First-principles data

According to RPBE on rescaled r²SCAN geometries, a substrate-free layer, 0.62 nm thick, parallel to the (111) plane of cubic NiSi2 (nickel disilicide) (Fm-3m, No. 225) (slab of 6 atomic layers cleaved to leave Si 0.78 Å above the underlying Ni plane on each face) (remark: a slightly lower magnetic state may exist) has a density of states at the Fermi level of 0.735 states/(eV atom). At the RPBE on rescaled r²SCAN geometries level, a substrate-free layer, 1.95 nm thick, parallel to the (100) plane of cubic IrAl (Pm-3m, No. 221) (13-layer slab, Al-terminated on both sides) (remark: the relaxation wasn't fully converged) shows a density of states at the Fermi level of 0.341 states/(eV atom). According to PBEsol on rescaled r²SCAN geometries, a substrate-free layer, 0.62 nm thick, parallel to the (010) plane of orthorhombic TiSi2 (titanium disilicide) (Fddd, No. 70) (a the smallest lattice constant and c the largest, thickness 9 atomic layers, Si outermost on each face with the cut 0.72 Å above the next Ti layer, ordered one-sided adsorption of 4.9 Cl atoms per square nanometer on top) has a density of states at the Fermi level (per atom of the conductor) of 0.363 states/(eV atom). According to LDA on PBEsol geometries, anti-site disordering in trigonal Ni2Al3 (P-3m1, No. 164) (degree of long-range order η = 0.90, 1 for perfect order, 0 for a random alloy) has a density of states at the Fermi level of 0.31 states/(eV atom) and an energy above the perfect crystal of 0.076 eV/atom. At the GGA-PBEsol level, randomly distributed substitutional Al on Ti sites in cubic TiN (titanium nitride) (Fm-3m, No. 225) (concentration 24% on the titanium sublattice, 12.0 per 100 sites overall) shows a density of states at the Fermi level of 0.32 states/(eV atom). At the PBEsol on rescaled r²SCAN geometries level, a free-standing 0.57 nm diameter [100] nanowire of Au (Fm-3m) (6 atoms per repeat) (remark: partly reconstructed from the ideal cut) shows a density of states at the Fermi level of 0.220 states/(eV atom). According to r²SCAN on PBEsol geometries, randomly distributed substitutional Pd on Si sites in hexagonal Pd2Si (palladium silicide) (P-62m, No. 189) (concentration 37% on the silicon sublattice, 12.2 per 100 sites overall) (remark: the lattice partly rebuilt itself on relaxing; a cell changed shape, which a film might not allow) has a density of states at the Fermi level of 0.44 states/(eV atom). At the LDA on PBEsol geometries level, randomly distributed N interstitials in cubic Al3Sc (scandium trialuminide) (Pm-3m, No. 221) (defect-to-lattice-site ratio 5.8:100) shows a density of states at the Fermi level of 0.36 states/(eV atom). At the r²SCAN on rescaled PBEsol geometries level, a substrate-free layer, 0.4 nm thick, parallel to the (110) plane of cubic CoAl (cobalt aluminide) (Pm-3m, No. 221) (2 monolayers) (remark: functionals differ widely on its moments) shows a density of states at the Fermi level of 0.646 states/(eV atom). According to PBEsol on rescaled r²SCAN geometries, a substrate-free layer, 0.44 nm thick, parallel to the (101) plane of tetragonal Al3Ti (titanium trialuminide) (I4/mmm, No. 139) (D022 structure, 5 atomic layers, both faces Al-terminated and cut 0.87 Å above the next Al layer) (remark: functionals differ widely on its moments) has a density of states at the Fermi level of 0.659 states/(eV atom). At the LDA on PBEsol geometries level, randomly placed Mo atoms on Al sites in Al5Mo (R-3c) (6.2 per 100 lattice sites, or 8% of the Al sites) shows a density of states at the Fermi level of 0.32 states/(eV atom). According to PBEsol on rescaled r²SCAN geometries, a freestanding [100]-oriented nanowire, 0.75 nm in diameter, of cubic Mo (molybdenum) (Im-3m, No. 229) (9 atoms in one repeat length) (remark: functionals differ widely on its moments) has a density of states at the Fermi level of 1.45 states/(eV atom). According to r²SCAN on PBEsol geometries, randomly distributed H interstitials in cubic RhAl (rhodium aluminide) (Pm-3m, No. 221) (defect-to-lattice-site ratio 2.8:100) has a density of states at the Fermi level of 0.31 states/(eV atom). At the RPBE on rescaled r²SCAN geometries level, a substrate-free layer, 1.14 nm thick, parallel to the (110) plane of tetragonal WSi2 (tungsten disilicide) (I4/mmm, No. 139) (5 monolayers) shows a density of states at the Fermi level of 0.451 states/(eV atom). At the PBEsol on rescaled r²SCAN geometries level, a freestanding [100]-oriented nanowire, 1.51 nm in diameter, of cubic Al (aluminum) (Fm-3m, No. 225) (45 atoms in one repeat length) shows a density of states at the Fermi level of 0.388 states/(eV atom). At the GGA-PBEsol level, randomly distributed H interstitials in cubic Ta (tantalum) (Im-3m, No. 229) (defect-to-lattice-site ratio 3.0:100) shows a density of states at the Fermi level of 1.2 states/(eV atom). At the PBEsol on rescaled r²SCAN geometries level, a freestanding [110]-oriented nanowire, 0.82 nm in diameter, of tetragonal MoSi2 (molybdenum disilicide) (I4/mmm, No. 139) (modeled as a periodic Mo6Si12 cell of 18 atoms) (remark: functionals differ widely on its moments; its moments gain little, and may vanish with more k-points) shows a density of states at the Fermi level of 0.658 states/(eV atom). At the LDA on PBEsol geometries level, randomly distributed N vacancies in cubic ZrN (zirconium nitride) (Fm-3m, No. 225) (concentration 6% on the nitrogen sublattice, 2.9 per 100 sites overall) shows a density of states at the Fermi level of 0.34 states/(eV atom). At the PBEsol + non-self-consistent spin-orbit coupling on rescaled r²SCAN geometries level, a substrate-free layer, 1.73 nm thick, parallel to the (100) plane of cubic Ir (iridium) (Fm-3m, No. 225) (9 monolayers) shows a density of states at the Fermi level of 0.938 states/(eV atom). At the LDA on PBEsol geometries level, randomly distributed substitutional Ge on Si sites in cubic CoSi (cobalt monosilicide) (P2_13, No. 198) (concentration 12% on the silicon sublattice, 6.2 per 100 sites overall) shows a density of states at the Fermi level of 0.18 states/(eV atom). At the GGA-PBEsol level, Cu65C35 with an amorphous structure (generated by melt quenching) (remark: some light atoms bonded to each other; not fully relaxed; a learned potential made the glass) shows a density of states at the Fermi level of 0.21 states/(eV atom). At the PBEsol + non-self-consistent spin-orbit coupling on rescaled r²SCAN geometries level, a free-standing 0.85 nm diameter [2-1-10] nanowire of WC (P-6m2) (16 atoms per repeat, as W8C8) (remark: functionals differ widely on its moments; its moments gain little, and may vanish with more k-points; run without spin, though it may be magnetic) shows a density of states at the Fermi level of 0.735 states/(eV atom). At the r²SCAN on rescaled PBEsol geometries level, a free-standing 1.26 nm diameter [110] nanowire of Pt (Fm-3m) (23 atoms per repeat) shows a density of states at the Fermi level of 1.47 states/(eV atom). At the RPBE on rescaled r²SCAN geometries level, a free-standing 2.27 nm thick (111) film of Cu (Fm-3m) (11 atomic layers) shows a density of states at the Fermi level of 0.321 states/(eV atom). According to PBEsol on rescaled r²SCAN geometries, a freestanding [0001]-oriented nanowire, 0.49 nm in diameter, of hexagonal Ru (ruthenium) (P6_3/mmc, No. 194) (6 atoms in one repeat length) has a density of states at the Fermi level of 1.01 states/(eV atom). According to r2SCAN meta-GGA, a substrate-free layer, 1.05 nm thick, parallel to the (110) plane of cubic RuAl (ruthenium aluminide) (Pm-3m, No. 221) (5 atomic layers thick, top surface covered by an ordered hydrogen overlayer at 7.9 atoms nm⁻²) (remark: magnetic here, unlike the bulk, perhaps spuriously; functionals differ widely on its moments) has a density of states at the Fermi level (per atom of the conductor) of 0.806 states/(eV atom). At the r2SCAN meta-GGA level, a substrate-free layer, 1.14 nm thick, parallel to the (100) plane of cubic Rh (rhodium) (Fm-3m, No. 225) (6 atomic layers thick, top surface covered by an ordered fluorine overlayer at 6.9 atoms nm⁻²) shows a density of states at the Fermi level (per atom of the conductor) of 1.29 states/(eV atom). At the LDA on PBEsol geometries level, anti-site disordering in orthorhombic TiSi (titanium monosilicide) (Pnma, No. 62) (degree of long-range order η = 0.90, 1 for perfect order, 0 for a random alloy) (remark: run without spin, though such a defect may be magnetic) shows a density of states at the Fermi level of 0.50 states/(eV atom) and an energy above the perfect crystal of 0.145 eV/atom. At the r2SCAN meta-GGA level, a free-standing 0.78 nm diameter [100] nanowire of TaP (I41md) (10 atoms per repeat, as Ta5P5) shows a density of states at the Fermi level of 0.301 states/(eV atom). According to r²SCAN on PBEsol geometries, randomly placed Cu vacancies in CuAl (C2/m) (6.0 per 100 lattice sites, or 12% of the Cu sites) has a density of states at the Fermi level of 0.21 states/(eV atom). According to r²SCAN on PBEsol geometries, randomly distributed substitutional Cl on N sites in hexagonal TaN (tantalum nitride) (P-6m2, No. 187) (concentration 6% on the nitrogen sublattice, 2.9 per 100 sites overall) has a density of states at the Fermi level of 0.13 states/(eV atom). At the LDA on PBEsol geometries level, randomly distributed substitutional Ru on Si sites in cubic RuSi (ruthenium monosilicide) (Pm-3m, No. 221) (concentration 12% on the silicon sublattice, 6.1 per 100 sites overall) shows a density of states at the Fermi level of 0.34 states/(eV atom).